Simulation summary

When a surface Pd atom (bonded to 9 Pd, and to Ti of the adsorbate; 0.1 Å above the adsorbate-free surface's top heavy atom) beside the adsorbed product of the step Ti(NMe2)4 → Ti(NMe2)3* + NMe2* on bare Pd(111) (coverage 0.95 per nm²) is calculated with r2SCAN on r2SCAN+rVV10 geometries (remark: the product may have lower forms), the initial-state Bader charge of Pd (no core hole) is -0.26 e and the Bader charge on Pd in the core-hole state, including the charge of the hole is -0.04 e.